PtSn$_2$ZrSe$_8$ (space group P2/m, monoclinic), 2D sheet, 1 layer by DFT (LDA) => EA 5.63 eV
MoWS$_4$ (space group Cm, monoclinic), 2D sheet, 1 layer by PBE+rVV10L => EA 4.02 eV
BeMgO$_2$ (space group P3m1, trigonal), (11$\bar{2}$0) facet, 13.5 Å film by DFT (LDA) => EA 2.07 eV
Sn3S2Se4 (space group Cm), sheet, 2 layers by HSE06@PBE (remark: doubtful) => EA 5.26 eV